{"compound": "Si(100)-(2×1) with H-Si-Si-H surface dimers", "system": "reaction Si-H* + AlMe2(OiPr) → Si-AlMe(OiPr)* + CH4 (ligand exchange on a hydrogen-ended surface), 1.18 nm² cell", "method": "r2SCAN+rVV10", "Al-Si bond length of the newly formed bond in the product [Å]": 2.45}